When the (001) surface plane of Fe₂GeO₅ (space group Cmcm) (4.7 Å film) is calculated with r²SCAN, the net spin moment is 1.00 μB/atom.

We ran PET-OMat-S (machine-learned potential) on Ni₂ZrGe₂ (space group I4/mmm) (remark: without LO-TO splitting) and found that its ω_max(Γ) is 294 1/cm.

We ran SOGGA11 on a Ti atom occupying a Ca lattice site in Ca₂AgGa₆Sn (space group C222) (1 in 6) and found that its density of electronic states g(E) within roughly 0.4 eV on either side of the Fermi level is 0.340 states/eV per atom.

We ran GGA-PBEsol on the (100) surface plane of GdCr₂Si₂ (space group I4/mmm) (3.8 Å film) and found that its density of electronic states g(E) within roughly 0.2 eV on either side of the Fermi level is 0.998 states/eV per atom and its highest spin moment of any atom is 6.956 μ_B.